Crystal  Symmetry  System  Theory  Lowest Γ-point phonon frequency excluding acoustic modes (imaginary reported as negative) [1/cm]
CuYTe2  P-3m1, trigonal  -  GGA-PBEsol  64.91
Pb4CdS5  I4  -  GGA-PBEsol  43.98
montroydite (HgO)  -  uniaxial strain ∥ [100]: -0.75%  rev-vdW-DF2  35.31
LaAu4Cd3  P4/mmm  -  PET-OMat-S (machine-learned potential)  -37.94
H6NiO3F3  R3m  -  PET-OMat-S (machine-learned potential)  27.75
PdZr6Se2  P-62m, hexagonal  -  PET-OMat-S (machine-learned potential)  85.06
Ga3AsTe3  R3m, rhombohedral  -  GGA-PBEsol  -65.46
Cu2HgSnS2Te2  C2  -  PET-OMat-S (machine-learned potential)  38.65
C28H20F4N6  P21/m  at 1.5 GPa  r2SCAN+D3(BJ)  20.03
Mn4NbTi3  Fmmm, orthorhombic  -  SevenNet-0 (machine-learned potential)  94.98
Ta3Nb7  C2/m  -  GGA-PBEsol  75.95
GaCdNi4Ti2  P4/mmm, tetragonal  at the lattice parameters of Ti2Ni4InGa  GGA-PBEsol  76.37